Calculated properties

PBE+D3(BJ) gives Re1 S1 Se1 [P3m1, #156] (on the lattice of WSSe) an electronic density of states near the Fermi level (within about 0.4 eV) of 0.791 states/eV per atom, a degree of spin polarisation around E$_F$ of 2.42 % and a maximum site-projected spin moment of 0.163 μ_B.
r²SCAN+rVV10 predicts that Pb1 Sn1 [R-3m, #166] (started as CuPt type) has an electronic density of states near the Fermi level (within about 0.2 eV) of 0.496 states/eV per atom and a ΔE relative to P4/mmm of -40.37 meV per atom.
GGA-PBEsol gives Co3SeSn2Te [R3m] (-4.5% biaxial strain in the (10-10) plane, other dimensions held) a total magnetic moment per atom of 0.00 μ_B/atom.
r²SCAN gives FeB-type TiSi [Pnma] (+2% uniaxial strain along [100], other dimensions held) an electronic density of states near the Fermi level (within about 0.2 eV) of 0.295 states/eV per atom.
DFT-LDA gives Cd1 O4 Sc2 [Fd-3m, #227] an electron band mass of 0.34 m_0.
PBE+D3(BJ) gives As2Te2S [R3m] a V/N of 24.1 Å³ per atom.
SevenNet-0 (machine-learned potential) predicts that B6 Fe2 Mn1 Ni3 [Amm2, #38] has a lowest zone-centre optic mode frequency (negative when imaginary) of 104.0 1/cm.
SevenNet-0+D3(BJ) (machine-learned potential) predicts that Ge1 Hg1 Li2 O4 [C222$_1$, #20] (+3% uniaxial strain along [010], other dimensions held) has a strain energy of 4.017 meV per atom and a uniaxial stress σ (positive in tension) of 3.298 GPa.